Simulation summary

ε-iron monosilicide (No. 198), external pressure of 8 GPa; DFT (PBEsol); lowest optical phonon at the zone centre (negative if imaginary): 220.2 cm⁻¹